Simulation summary

| Compound | Space group | Functional | Formation energy from the elements [eV/atom] |
|---|---|---|---|
| LiTlInCl6 | P312 | r2SCAN+rVV10 | -1.41 |
| BaCaMg2Ag4 | R-3m, no. 166 | r²SCAN | -0.23 |
| Ca2Ag4InAl3 | P-4m2, no. 115 | r²SCAN | -0.25 |
| CaSnIrO6 | P-31c, no. 163 | r²SCAN | -1.68 |
| AgZrGe2O7 | C2, no. 5 | r²SCAN | -1.98 |
| K4LiReO6 | C2/m, no. 12 | r²SCAN | -1.86 |
| LaYZnAl | F-43m | r²SCAN | -0.38 |
| TlSe2F9 | P-1, no. 2 | r2SCAN+rVV10 | -1.88 |
| C10H10ClN3O2S | Cc | r2SCAN+rVV10 | -0.15 |
| Mg24Zr5 | I-43m | r²SCAN | 0.04 |
| ScNi2Ga | P63/mmc, no. 194 | r²SCAN | -0.57 |
| ScNb2Ge2 | P4/mbm, no. 127 | r²SCAN | -0.62 |